compound	symmetry	method	result
C5H9LuN2O8	C2221	r2SCAN+rVV10	shear elastic modulus 16.0 GPa; E 43.3 GPa; Poisson ratio 0.35; density 2.69 g/cm3; bulk modulus 46.1 GPa; A^U 1.0
Ag6SiF12	R-3	r2SCAN meta-GGA	elastic stiffness constant C15 -0.9 GPa